Simulation summary

Within r2SCAN, the (110) surface of HfVIr (space group Cmcm) is found to have a work function of 4.10 eV.
Within r²SCAN+rVV10, AgGaTe2 (space group I-42d) is found to have a density-of-states mass of the electrons of 0.09 mₑ, a density-of-states mass of the holes of 0.43 mₑ, an electrons' least distance to the next band, among the states near their edge of 1.27 eV, an electron mass in the lightest direction of 0.09 mₑ, an electron mass in the heaviest direction of 0.10 mₑ and a distance from the electrons' edge to the other spin's of 0.00 eV.